amorphous In-Ga-Zn-O (In:Ga:Zn = 3:1:1), In atom (neighbours O at 2.07, 2.14, 2.15, 2.29 and 2.38 Å; H at 1.89 Å; nearest metal Zn at 2.93 Å; 1.89 Å from the defect) at interstitial H (charge -1; as H on metal; nearest metals In at 1.9 Å, In at 2.0 Å, In at 2.7 Å, Zn at 2.9 Å and In at 3.2 Å) | HSE06 ΔSCF on r²SCAN geometries (remark: not checked against measurements; a learned potential made the glass; usually not the lowest form at this charge; includes a lasting rearrangement of the glass; without the cell's charged background, about 0.2 eV higher per unit of positive charge) | XPS chemical shift ΔE_b of the In 3d level relative to its mean in the defect-free film -0.16 eV